According to r2SCAN meta-GGA, orthorhombic Y3Cu4Ga4 [Immm, no. 71] has an ω_p of 3.78 eV, an rms Fermi velocity ⟨v_F²⟩^(1/2) of 3.66 ×10⁵ m/s, a λ × ρ_0 of 13.7 ×10⁻¹⁶ Ω m², a smallest principal plasma frequency of 3.60 eV, a maximum plasma frequency of 4.01 eV and a ρ_0λ along the best axis of 12.1 ×10⁻¹⁶ Ω m². According to r2SCAN meta-GGA, orthorhombic U3Cu4Ge4 [Immm, no. 71] has an ω_p of 1.41 eV, an rms Fermi velocity ⟨v_F²⟩^(1/2) of 1.77 ×10⁵ m/s, a λ × ρ_0 of 50.1 ×10⁻¹⁶ Ω m², a smallest principal plasma frequency of 1.15 eV, a maximum plasma frequency of 1.66 eV and a ρ_0λ along the best axis of 35.9 ×10⁻¹⁶ Ω m². According to r2SCAN meta-GGA, tetragonal Ca2Pt4InSb3 [P-4m2, no. 115] has an ω_p of 4.71 eV, an rms Fermi velocity ⟨v_F²⟩^(1/2) of 6.42 ×10⁵ m/s, a λ × ρ_0 of 14.7 ×10⁻¹⁶ Ω m², a smallest principal plasma frequency of 4.33 eV, a maximum plasma frequency of 4.89 eV and a ρ_0λ along the best axis of 13.4 ×10⁻¹⁶ Ω m². At the r2SCAN meta-GGA level, eta-TiNi3 shows an ω_p of 1.99 eV, an rms Fermi velocity ⟨v_F²⟩^(1/2) of 3.12 ×10⁵ m/s, a λ × ρ_0 of 48.0 ×10⁻¹⁶ Ω m², a smallest principal plasma frequency of 1.87 eV, a maximum plasma frequency of 2.21 eV and a ρ_0λ along the best axis of 33.2 ×10⁻¹⁶ Ω m². According to r2SCAN meta-GGA, orthorhombic CaAg3In2 [Cmcm, no. 63] has an ω_p of 4.93 eV, an rms Fermi velocity ⟨v_F²⟩^(1/2) of 6.92 ×10⁵ m/s, a λ × ρ_0 of 15.3 ×10⁻¹⁶ Ω m², a smallest principal plasma frequency of 4.37 eV, a maximum plasma frequency of 5.55 eV and a ρ_0λ along the best axis of 13.0 ×10⁻¹⁶ Ω m². At the r2SCAN meta-GGA level, tetragonal Ni2RhPtSi2 [P4mm, no. 99] shows an ω_p of 3.80 eV, an rms Fermi velocity ⟨v_F²⟩^(1/2) of 4.45 ×10⁵ m/s, a λ × ρ_0 of 15.9 ×10⁻¹⁶ Ω m², a smallest principal plasma frequency of 3.65 eV, a maximum plasma frequency of 3.87 eV and a ρ_0λ along the best axis of 15.6 ×10⁻¹⁶ Ω m². At the r2SCAN meta-GGA level, hexagonal Mg3IrAg2In3 [P-62m, no. 189] shows an ω_p of 4.59 eV, an rms Fermi velocity ⟨v_F²⟩^(1/2) of 7.15 ×10⁵ m/s, a λ × ρ_0 of 19.4 ×10⁻¹⁶ Ω m², a smallest principal plasma frequency of 3.78 eV, a maximum plasma frequency of 4.95 eV and a ρ_0λ along the best axis of 17.2 ×10⁻¹⁶ Ω m². According to r2SCAN meta-GGA, tetragonal Mg2NiIr3Sn4 [P-4m2, no. 115] has an ω_p of 3.57 eV, an rms Fermi velocity ⟨v_F²⟩^(1/2) of 4.82 ×10⁵ m/s, a λ × ρ_0 of 20.5 ×10⁻¹⁶ Ω m², a smallest principal plasma frequency of 3.06 eV, a maximum plasma frequency of 3.80 eV and a ρ_0λ along the best axis of 17.6 ×10⁻¹⁶ Ω m². According to r2SCAN meta-GGA, orthorhombic Mg2RuGa3 [Cmcm, no. 63] has an ω_p of 4.12 eV, an rms Fermi velocity ⟨v_F²⟩^(1/2) of 4.73 ×10⁵ m/s, a λ × ρ_0 of 15.6 ×10⁻¹⁶ Ω m², a smallest principal plasma frequency of 3.59 eV, a maximum plasma frequency of 4.59 eV and a ρ_0λ along the best axis of 12.1 ×10⁻¹⁶ Ω m². According to r2SCAN meta-GGA, monoclinic Ti3Ni2Pd2P4 [Pm, no. 6] has an ω_p of 1.10 eV, an rms Fermi velocity ⟨v_F²⟩^(1/2) of 1.72 ×10⁵ m/s, a λ × ρ_0 of 77.5 ×10⁻¹⁶ Ω m², a smallest principal plasma frequency of 0.90 eV, a maximum plasma frequency of 1.34 eV and a ρ_0λ along the best axis of 59.0 ×10⁻¹⁶ Ω m². At the r2SCAN meta-GGA level, orthorhombic YSi [Pnma, no. 62] shows an ω_p of 3.62 eV, an rms Fermi velocity ⟨v_F²⟩^(1/2) of 4.92 ×10⁵ m/s, a λ × ρ_0 of 18.9 ×10⁻¹⁶ Ω m², a smallest principal plasma frequency of 2.33 eV, a maximum plasma frequency of 5.17 eV and a ρ_0λ along the best axis of 9.44 ×10⁻¹⁶ Ω m². At the r²SCAN+U level, SrLa2Mn2O7 [I4mm] shows an ω_p of 2.39 eV, an rms Fermi velocity ⟨v_F²⟩^(1/2) of 6.58 ×10⁵ m/s, a λ × ρ_0 of 59.3 ×10⁻¹⁶ Ω m², a smallest principal plasma frequency of 0.20 eV, a maximum plasma frequency of 2.93 eV and a ρ_0λ along the best axis of 39.6 ×10⁻¹⁶ Ω m².